The (001) surface of Ta₂WC₃ (tantalum tungsten carbide) (I4/mmm, #139) (film thickness 6.6 Å) was studied in hybrid DFT (HSE06), where its density of states within about 0.2 eV of the Fermi level equals 0.317 states/eV per atom.
Within HISS+SOC, a slab cut parallel to the (0001) plane of iridium (thickness of about 13 Å, with substitution of the outermost Ir by Pt) is found to have a density of states within about 0.2 eV of the Fermi level of 0.891 states/eV per atom.
Within PBEsol+DMFT, the (100) surface of CaNiCN (P4/nmm, #129) (film thickness 6.8 Å) is found to have a largest lasting moment of a d shell in the paramagnet of 0.024 μB and a largest instantaneous moment of a d shell of 0.811 μB.
Within mBEEF, the (010) surface of AuCu₅ intermetallic (Cmmm, #65) (film thickness 11.0 Å) (remark: doubtful) is found to have a density of states within about 0.2 eV of the Fermi level of 0.270 states/eV per atom.
Within DFT-PBEsol, Ta₃Au₂ intermetallic (I4/mmm, #139) is found to have an elastic constant C33 of 314.0 GPa, an elastic constant C44 of 94.32 GPa, a Poisson's ratio (Hill average) of 0.340, a longitudinal speed of sound in a polycrystal of 4.208 km/s, a transverse speed of sound in a polycrystal of 2.074 km/s and an elastic Debye temperature of 268.4 K.
The (11-20) surface of Na₂CdSTe (P3m1, #156) (film thickness 6.8 Å) was studied in N12-SX, where its theoretical smallest direct gap equals 2.538 eV.
The (100) surface of BaPd₂InGe (barium palladium indium germanide) (P4/nmm, #129) (film thickness 6.7 Å) was studied in DFT (r2SCAN), where its surface energy equals 0.75 J/m².
A neutral titanium monovacancy (V_Ti) in TiNb₃C₃ (titanium niobium carbide) (R3m, #160) (supercell of 28 atoms) was studied in HISS, where its density of states within about 0.4 eV of the Fermi level equals 0.357 states/eV per atom.